First-principles data

Compound & Symmetry & Case & Method & Remark & Result \\
\hline
monoclinic ordered Sc$_2$Te$_{1.5}$Se$_{1.5}$ & C2 & - & OFR2 & doubtful: it includes the strain energy of another functional's geometry & enthalpy of formation -1.5 eV per atom \\
SrAg2Si2 & I4/mmm & Ba substituting for Sr, 1 in 5 & r²SCAN & - & ΔE$_{sub}$ 0.3 eV \\